With DFT (PBEsol), we obtain for ZrSi3O8 (space group P2/m) an enthalpy of formation of -2.85 eV/atom.
With DFT (PBE), we obtain for Ga2AlAs2P (space group I-4m2) an enthalpy of formation of -0.41 eV/atom.
With DFT (PBEsol), we obtain for W2CrO9 (space group Cmmm) (remark: doubtful: it includes the strain energy of another functional's geometry) an enthalpy of formation of -1.85 eV/atom.
Calculations on zinc-blende SiGe with DFT-LDA yield an enthalpy of formation of 0.02 eV/atom.
With r2SCAN+rVV10, we obtain for TiSnAs2S2 (space group Imm2) (remark: doubtful: it includes the strain energy of another functional's geometry) an enthalpy of formation of -0.52 eV/atom.
Calculations on LaAgO3 (space group Pm-3m) with DFT (PBE) (remark: doubtful: it includes the strain energy of another functional's geometry) yield an enthalpy of formation of -1.52 eV/atom.
Calculations on tetranickel nitride (space group P-43m) with MACE-MPA-0 (machine-learned potential) yield an enthalpy of formation of 0.22 eV/atom.
Calculations on TiSi2O6 (space group C222) with SevenNet-0+D3(BJ) (machine-learned potential) yield an enthalpy of formation of -2.89 eV/atom.